{"formula": "diamond cubic Si", "sg": "Fd-3m, no. 227", "case": "indium-vacancy complex, charge -1, spin 1, about D3d symmetry, nucleus: Si with 3 Si at 2.35 to 2.39 Å and 1 In at 2.83 Å, with the most spin, mean of 6 alike", "xc": "r2SCAN on HSE06 geometries", "remark": "the isotropic part lacks core polarization", "isotropic ²⁹Si hyperfine coupling a [MHz]": -96.9, "axial ²⁹Si hyperfine coupling b (A∥ = a + 2b) [MHz]": -10.6}